Calculated properties

crystal	symmetry	system	method	remark	average DOS within approximately ±0.4 eV of the Fermi level [states/eV per atom]
Nb	Im-3m	Hf substituting for Nb, 1 in 32	r²SCAN	doubtful	1.345
Ta2TiMoC2	P3m1	-	WC	-	0.529
TiTaAl₆ intermetallic	P4/mmm	V_Ta (q = 0), 32 atoms per supercell	r²SCAN	-	0.293
WMoN2	Cm	neutral W-on-Mo antisite (site 2 of 2), 24-atom cell	PBE	-	0.522